First-principles data

compound  space group  system  theory  computed minimum vertical band gap [eV]
rhombohedral TlScF6  No. 148  +3.6% [0001] uniaxial strain  GLLB-SC  7.203
orthorhombic Ga2AlAs3  No. 20  -  DD-RSH-CAM  1.875
hexagonal ZrSiC2  No. 186  biaxially strained by -1.5% in the (0001) plane  DFT-PBEsol  0.782
rhombohedral CaGa2P2O7  No. 155  using the CaGa2As2O7 cell parameters  RS-DDH  5.920